Calculated properties

Task: estimate the vdW-DF2 result for Rb₂MnI₆ (Fm3̄m) (cell parameters taken from K₂MnI₆).
Answer: magnetic moment 0.35 μB per atom